Simulation summary

ZrTaC2 [P4/mmm] by PBE => DOS near E_F (about ±0.2 eV) 0.288 states/eV per atom, average electron speed at the Fermi level 7.382 10⁵ m/s, G_VRH 200.3 GPa, aggregate Young's modulus Y (VRH) 482.6 GPa, elastic modulus C11 517.6 GPa, elastic modulus C12 176.5 GPa
rhombohedral ordered In0.5Al0.5Sb [R-3m, No. 166] by r2SCAN => DOS near E_F (about ±0.2 eV) 0.565 states/eV per atom, average electron speed at the Fermi level 7.789 10⁵ m/s
tetragonal Cd2YCP [P4mm, No. 99], same cell size and shape as Mg2YCP by r2SCAN+rVV10 => DOS near E_F (about ±0.2 eV) 0.150 states/eV per atom
cubic NiPt [Pm-3m, No. 221] by PW91 => DOS near E_F (about ±0.2 eV) 1.716 states/eV per atom, average electron speed at the Fermi level 3.162 10⁵ m/s
trigonal LaY2TiO6 [P3m1, No. 156] by PBE => DOS near E_F (about ±0.2 eV) 0.235 states/eV per atom, spin polarization near the Fermi level 99.99 %, largest local spin magnetic moment μ_spin 0.685 μ_B
hexagonal Ti3Bi [P6_3/mmc, No. 194], under biaxial strain of +2% in the (0001) plane, other dimensions fixed by AM05 => DOS near E_F (about ±0.2 eV) 1.665 states/eV per atom
orthorhombic Pb2HfNbS6 [Pmm2, No. 25] by LDA (remark: doubtful) => DOS near E_F (about ±0.2 eV) 0.261 states/eV per atom
orthorhombic Ti3MoSi3Ge [Pmm2, No. 25] by PBEsol => DOS near E_F (about ±0.2 eV) 0.586 states/eV per atom